Calculated properties

Crystal; Space group; Method; Result
Ag2TeSe; No. 29; DFT-PBE; "density 6.80 g/cc; energy relative to competing phases 24 meV per atom; cohesion energy 2.57 eV/atom"
cubic Sb2O3; -; a fit to the RPA's screening (on r2SCAN's bands); inverse screening length μ 1.27 Å⁻¹
Mn3Ni4Al; No. 123; DFT-r2SCAN; net magnetic moment μ 1.79 μB/atom
Y7ScO12; No. 205; DFT-HSE06; computed E_gap 5.44 eV